CsCl-type PdIn, sodium dopant on an indium site (Na_{In}), 1 of 16 replaced by r2SCAN -> density of states within about 0.4 eV of the Fermi level 0.334 states/eV per atom
Pt2ZnSi2 (C2/m, no. 12), germanium dopant on a silicon site (Ge_{Si}), 8.33% Ge doping by HISS -> density of states within about 0.4 eV of the Fermi level 0.198 states/eV per atom
orthorhombic MgSiN2, iridium dopant on a magnesium site (Ir_{Mg}), 1 of 8 replaced by LDA -> net spin moment of the cell 1 μB, largest spin moment on one atom 0.566 μB
ε-Fe2N-type W2C by MS-PBEl -> density of states within about 0.4 eV of the Fermi level 0.540 states/eV per atom
Mg2RuFeO6 (R3), neutral Li interstitial, 40-atom cell, from the pure elements by r2SCAN (remark: doubtful: the cells may be in different spin or electronic states, so their differences needn't come from the stated change) -> formation energy -3.37 eV
Sc3VRu4 (P4/mmm, no. 123) by r2SCAN -> volume 15.5 Å³/atom
Co4BC (Fdd2, no. 43) by HSE06 -> volume 8.8 Å³/atom
In2AuCoSb2 (R-3m, no. 166), (11-20) surface, 4.4 Å slab by PBEsol -> calculated band gap 0.00 eV